rock-salt MgS (space group Fm-3m) was studied in r2SCAN with independent particles and HSE06's gap, at long wavelengths, where its static birefringence Δn (IPA) equals 0.000 and its n(0) (IPA) equals 2.25. In experiments on it, the refractive index is 2.271 (B1, at 589 nm).

Within r²SCAN, Dy2BC (space group #63) is found to have an enthalpy of formation of -0.39 eV atom⁻¹.

LaAu11Al (space group #12) was studied in r2SCAN, with independent particles, where its optical constant k of the film at 365 nm equals 2.33 and its n_film(365 nm) equals 1.93.

Within r²SCAN, PtInGe(110) (space group #216) is found to have a surface energy σ of 0.94 J/m².

Within Eliashberg theory (on r2SCAN's linear response, with PBEsol's spin-orbit correction), Ta3Ru4Cu (space group #229) (spin-orbit: if heavy) is found to have a superconducting transition temperature from isotropic Eliashberg theory of 0.0 K, a Tc (anisotropic Eliashberg, r2SCAN, any SOC correction included) of 0.2 K, a λep of 0.24, an α²F-weighted log-average phonon energy from r2SCAN, including any correction for SOC of 17.5 meV, a linear specific heat coefficient γel (r2SCAN, incl. any SOC correction) of 9.05 mJ/(mol K²) and a λ⟨ω²⟩ (r2SCAN, with any SOC correction) of 89 meV².

Li2Ti4O9 (space group #165) was studied in r²SCAN, where its crystallographic density Dx equals 3.85 g/cm³, its signed distance to the hull of all other phases (positive above) equals 5 meV per atom and its cohesive energy per atom equals 6.30 eV atom⁻¹.

The (021) surface of GdRu2Al10 (space group Cmcm) was studied in r²SCAN, where its surface energy σ equals 1.57 J/m².

Within Boltzmann equation in r2SCAN, tetragonal AgInSe2 (temperature: 300) is found to have an average κL at 300 K (BTE, r2SCAN) of 0.83 W/mK, a worst-direction phonon thermal conductivity kph at 300 K (Boltzmann transport, r2SCAN) of 0.82 W/mK, a ratio of maximum to minimum directional lattice thermal conductivity at 300 K from the Boltzmann transport equation with the r2SCAN functional of 1.02, an average relative linewidth ⟨Γ/ω⟩ at 300 K from the r2SCAN phonon Boltzmann equation of 6.37 % and a r2SCAN BTE coherent share of κ_lat at 300 K of 13.37 %. In experiments on AgInSe2 (I-42d), the thermal conductivity is 3 W/(m K) (298 K).

Mg3ZnSe4(110) (space group #215) was studied in r2SCAN+rVV10, where its surface energy σ equals 0.61 J/m².

Within r2SCAN+rVV10, ScMoO4 (space group P-1) (no spin) is found to have a V/N of 11.4 Å³ per atom.

CaLa2CoO6 (space group #148) was studied in r2SCAN+U (remark: the magnetic order is undecided), where its net spin moment equals 0.10 μB/atom.

Within HSE06, Ba2BiInSe5 (space group #36) is found to have a theoretical minimum vertical gap between the valence and conduction bands of 2.14 eV, a crystallographic density Dx of 5.92 g/cm³ and a signed distance to the hull of all other phases (positive above) of -14 meV per atom. Measurements on it find a density of 6.049 g/cm³ (single crystal, 293 K, X-ray density, single-crystal X-ray diffraction).